r2SCAN gives polar orthorhombic ZrO2 whose cation sites are 12.5% Gd and 6.25% Ge, with 3.12% of the O sites vacant to compensate (stress-free, one quasi-random Zr26Gd4Ge2O62 cell) (remark: not checked against measurements; the polar phase is strongly distorted) an average high-frequency dielectric constant ε∞ of 4.81.